First-principles data

alpha-aluminum oxide, hafnium–carbon defect pair (HfAl–CO), charge 0, spin 1/2, about C1 symmetry, nucleus: Al with 5 O at 1.87 to 2.06 Å and 1 C at 1.91 Å, 1.91 Å from the atom with the most spin / PBEsol on HSE06 geometries (remark: the isotropic part lacks core polarization) / isotropic ²⁷Al hyperfine coupling a: -32.1 MHz / axial ²⁷Al hyperfine coupling b (A∥ = a + 2b): -0.62 MHz
aluminum nitride, nitrogen–scandium defect pair (N_{i}–Sc_{Al}), charge 0, spin 1/2, about Cs symmetry, nucleus: Al with 4 N at 1.87 to 1.90 Å, 4.57 Å from the atom with the most spin, mean of 2 alike / r²SCAN on HSE06 geometries (remark: rough, as it's sensitive to the k-mesh; the isotropic part lacks core polarization) / isotropic ²⁷Al hyperfine coupling a: 5.15 MHz / axial ²⁷Al hyperfine coupling b (A∥ = a + 2b): 0.39 MHz